Simulation summary

| crystal | system | functional | remark | result |
|---|---|---|---|---|
| HF$_{2}$⁻-induced Si–O bond scission in Si(CH$_{3}$)(OH)$_{2}$–OSiH$_{3}$ (low-k OSG cluster model) in aqueous solution | no further explicit waters, etchant at 1 mol/L, associative path | DLPNO-CCSD(T)/CBS//B3LYP-D4 plus ωB97M-V/SMD solvation | this method missed its lab check; with so few waters the barrier may be far off | maximum Gibbs energy rise from the reactants or any minimum to a later transition state at 25 °C 42.9 kJ mol⁻¹; log10(k$_{Eyring}$/s⁻¹) per bond at 25 °C with 1 mol/L etchant 5.3 |
| the aqueous cleavage of the In-O bond of [In(OH)3-OSi(OH)3]⁻ (a cluster model of a silicate of In) by HF2⁻ | 3 further explicit waters, etchant at 1 mol/L, an alternative to the lowest path found, a path on which the metal first binds the new group | ωB97M-V/C-PCM//B3LYP-D4 | this method missed its lab check; continuum solvation is poor at so high a charge; the metal has fewer neighbors than in many solids, so may react far more easily than its film; the metal may hold too few waters; ωB97M-V's barriers on metals are below measured ones; forms with a further bridge, which can be much lower, were left out | maximum Gibbs energy rise from the reactants or any minimum to a later transition state at 25 °C 24.0 kJ mol⁻¹ |
| Si-N cleavage reaction in silicon nitride wet etching by aqueous H$_{2}$PO$_{4}$⁻ (model cluster Si(NHSiH$_{3}$)F$_{2}$-NHSiH$_{3}$) | 3 additional explicit water molecules, 1 M etchant, associative mechanism | r²SCAN-D4/SMD//B3LYP-D4 | this method missed its lab check; ωB97M-V's Si-N barriers are far below those from measured etch rates | maximum Gibbs energy rise from the reactants or any minimum to a later transition state at 25 °C 35.8 kJ mol⁻¹; log10(k$_{Eyring}$/s⁻¹) per bond at 25 °C with 1 mol/L etchant 6.5 |
| H$_{3}$PO$_{4}$ etching step on Si(OH)$_{2}$-O in the Si(OH)$_{2}$O(SiH$_{2}$O)$_{3}$ ring model of SiO$_{2}$, cleaving its Si-O bond in water | with 3 extra explicit water molecules and 1 M etchant, via an associative route other than the lowest route identified | r²SCAN-D4/SMD//B3LYP-D4 | this method missed its lab check | maximum Gibbs energy rise from the reactants or any minimum to a later transition state at 25 °C 70.1 kJ mol⁻¹ |
| aqueous Ge-Ge bond cleavage of GeH-Ge by OH⁻, ten-atom germanium cage capped with H, corner site, as on the (111) face (cluster model) | extra explicit H2O: 3, etchant: 1 mol/L, pathway: direct, no adduct | LC-ωPBE-D3(BJ)/SMD//B3LYP-D4 | this method missed its lab check; ωB97M-V's barriers for Ge and SiGe are far above those from measured etch rates | maximum Gibbs energy rise from the reactants or any minimum to a later transition state at 25 °C 139.4 kJ mol⁻¹; log10(k$_{Eyring}$/s⁻¹) per bond at 25 °C with 1 mol/L etchant -11.6 |
| aqueous cleavage of the Si-N bond of Si(NHSiH$_{3}$)$_{2}$(OH)-NHSiH$_{3}$ (a cluster model of silicon nitride) by acetic acid | with 3 extra explicit water molecules and 1 M etchant, via an associative route other than the lowest route identified | ωB97M-V/SMD//B3LYP-D4 | this method missed its lab check; ωB97M-V's Si-N barriers are far below those from measured etch rates | maximum Gibbs energy rise from the reactants or any minimum to a later transition state at 25 °C 60.9 kJ mol⁻¹ |
| Si–Si bond cleavage in the silicon cluster model SiH$_{2}$(OH)-SiH$_{3}$ by HF$_{2}$⁻ in the presence of NH$_{4}$⁺ in aqueous solution | microsolvated by 3 additional H2O, c(preassociated etchant) = 1 mol/L, associative path | ωB97M-V/C-PCM//B3LYP-D4 | this method missed its lab check; rough, as its top isn't a saddle | maximum Gibbs energy rise from the reactants or any minimum to a later transition state at 25 °C 79.5 kJ mol⁻¹; log10 of the per-bond transition state theory rate in s⁻¹ at 25 °C with 1 M preformed etchant complex -1.1 |
| Si–Ge bond cleavage in SiH(GeH$_{3}$)(SiH$_{3}$)-GeH$_{3}$ (a cluster model of SiGe) by OH⁻ in aqueous solution | 3 additional explicit water molecules, 1 M etchant, associative mechanism | ωB97M-V/C-PCM//B3LYP-D4 | this method missed its lab check; ωB97M-V's barriers for Ge and SiGe are far above those from measured etch rates | maximum Gibbs energy rise from the reactants or any minimum to a later transition state at 25 °C 43.3 kJ mol⁻¹; log10(k$_{Eyring}$/s⁻¹) per bond at 25 °C with 1 mol/L etchant 5.2 |
| aqueous oxidation of the Si-B bond of SiH2(OH)-BH3⁻ (a cluster model of boron-doped silicon) by H2O2 with HCl | one-step oxidation mechanism, with 3 additional explicit waters, etchant as a preformed complex at 1 M | r²SCAN-D4/SMD//B3LYP-D4 | this method missed its lab check; another of the molecules may react from a side branch more easily; a lower path may exist | ΔG‡ at 25 °C (maximum rise in G from the reactants or any prior on- or off-path minimum) 69.7 kJ mol⁻¹; log10 of the per-bond transition state theory rate in s⁻¹ at 25 °C with 1 M preformed etchant complex 0.6 |
| Ge-O bond-breaking step in wet etching of GeO$_{2}$ (modeled by the Ge(OH)$_{3}$-OGe(OH)$_{3}$ cluster) by liquid water | extra explicit H2O: 6, medium: pure water, path: associative, not the lowest found | PBE0-D3(BJ)/SMD//B3LYP-D4 | this method missed its lab check | maximum Gibbs energy rise from the reactants or any minimum to a later transition state at 25 °C 39.8 kJ mol⁻¹ |
| Ge(SiH$_{3}$)$_{2}$(OH)-SiH$_{3}$ + NH$_{4}$⁺/F⁻ (aqueous Ge–Si cleavage, SiGe cluster model) | 3 extra explicit H2O, [preassociated etchant] = 1 M, direct route, no adduct | ωB97M-V/C-PCM//B3LYP-D4 | this method missed its lab check; rough, as its top isn't a saddle; ωB97M-V's barriers for Ge and SiGe are far above those from measured etch rates | maximum Gibbs energy rise from the reactants or any minimum to a later transition state at 25 °C 145.3 kJ mol⁻¹; log10 of the per-bond transition state theory rate in s⁻¹ at 25 °C with 1 M preformed etchant complex -12.7 |
| the aqueous cleavage of the Ge-Si bond of Ge(OH)F2-SiH3 (a cluster model of SiGe) by water | 3 further explicit waters, in pure water, associative path | r²SCAN-D4/SMD//B3LYP-D4 | this method missed its lab check; ωB97M-V's barriers for Ge and SiGe are far above those from measured etch rates | maximum Gibbs energy rise from the reactants or any minimum to a later transition state at 25 °C 162.3 kJ mol⁻¹; log10 of the Eyring rate constant per bond (s⁻¹) in pure water at 25 °C -15.6 |
| the aqueous cleavage of the Si-O bond of Si(CH3)2(OH)-OSiH3 (a cluster model of a low-k organosilicate) by HF with H3PO4 | 3 further explicit waters, etchant at 1 mol/L, its parts already together, associative path | ωB97M-V/C-PCM//B3LYP-D4 | this method missed its lab check | maximum Gibbs energy rise from the reactants or any minimum to a later transition state at 25 °C 83.0 kJ mol⁻¹; log10 of the per-bond transition state theory rate in s⁻¹ at 25 °C with 1 M preformed etchant complex -1.7 |
| oxidation of the Si–Si bond in the silicon cluster model SiH$_{2}$(SiH$_{3}$)-SiH$_{3}$ by HO$_{2}$⁻ in aqueous solution | alternative path (not the lowest found) via multi-step oxidation, 2 extra explicit waters, 1 M etchant | r²SCAN-D4/SMD//B3LYP-D4 | this method missed its lab check | maximum Gibbs energy rise from the reactants or any minimum to a later transition state at 25 °C 30.0 kJ mol⁻¹ |
| the aqueous cleavage of the In-O bond of InCl2(H2O)-OIn(OH)2(H2O) (a cluster model of In2O3) by HF2⁻ | 3 further explicit waters, etchant at 1 mol/L, a path on which the metal first binds the new group | LC-ωPBE-D3(BJ)/SMD//B3LYP-D4 | this method missed its lab check; the metal has fewer neighbors than in many solids, so may react far more easily than its film; the metal may hold too few waters; ωB97M-V's barriers on metals are below measured ones; forms with a further bridge, which can be much lower, were left out | maximum Gibbs energy rise from the reactants or any minimum to a later transition state at 25 °C 41.8 kJ mol⁻¹; log10(k$_{Eyring}$/s⁻¹) per bond at 25 °C with 1 mol/L etchant 5.5 |
| NH$_{3}$-aided breaking of the Si-Si bond by H2O under aqueous conditions in silicon modeled as the cluster Si(SiH$_{3}$)$_{2}$(OH)-SiH$_{3}$ | extra explicit H2O: 3, etchant: 1 mol/L, pathway: direct, no adduct | ωB97M-V/SMD//B3LYP-D4 | this method missed its lab check | maximum Gibbs energy rise from the reactants or any minimum to a later transition state at 25 °C 65.8 kJ mol⁻¹; log10(k$_{Eyring}$/s⁻¹) per bond at 25 °C with 1 mol/L etchant 1.3; log_10 of the second-order transition-state theory rate constant per bond in M⁻¹ s⁻¹ (25 °C, dilute limit) 1.3 |